DFT results

1. interstitial O in amorphous InGaZnO4 of low density (5.24 g/cm³), at a site where it rests at charge 0 as a peroxide ion, with O bonded to In at 2.15 Å, In at 2.43 Å, and O bonded to In at 2.15 Å, In at 2.23 Å, Fermi level at the conduction band minimum, against ½O2: r2SCAN (remark: a learned potential made the glass; not checked against measurements, and a related check on crystals missed; one site in one model) E_form, charge state 0 0.68 eV
2. H_fcc/Ru(0001) at θ_H = 1, Si atom (in C6H19N2Si, which has no bond to the surface; bonded to 2 N and 2 C) of reacted SiMe2(NMe2)2 (turned into C6H19N2Si (with H from the slab, with no bond to the surface)), adsorbate coverage of 0.99 per nm²: r2SCAN on r2SCAN+rVV10 geometries (remark: other products may be lower; the hole is probably overscreened in this small cell; a charge-transfer final state, so the main line may lie higher) Bader atomic charge q(Si) in the core-hole final state, hole charge counted 2.30 e, ΔN_Bader of the adsorbate (core-hole state minus ground state, overestimates charge transfer) 0.54
3. m-hafnia, substitutional arsenic on the hafnium site, net magnetization 0 μB (q = +1), 1 μB (q = 0): r2SCAN (remark: one charge is never the lowest (negative U); such values missed their lab check) E_rel (q = +1, from the q = 0 geometry) 1.71 eV, Huang–Rhys factor S for relaxation in charge state +1 from the geometry of charge state 0 44, effective harmonic phonon energy of the q = +1 potential energy curve in the +1/0 configuration coordinate diagram 35 meV, E_rel (q = 0, from the q = +1 geometry) 2.05 eV, Huang–Rhys factor S for relaxation in charge state 0 from the geometry of charge state +1 71, effective harmonic phonon energy of the q = 0 potential energy curve in the +1/0 configuration coordinate diagram 26 meV
4. a-SiO2 (4.1 OH/nm²) bearing O-MoOF3* from O-H* + MoOF4 → O-MoOF3* + HF, H2 adsorbed, A = 1.45 nm², P = 10 Pa: transition-state theory on r2SCAN+rVV10 (remark: not checked against measurements; one patch of a glass that a learned potential made; the slab has a lower form) log10 of the equilibrium fractional coverage by the intact molecule at 250 °C, ignoring reactions -7.0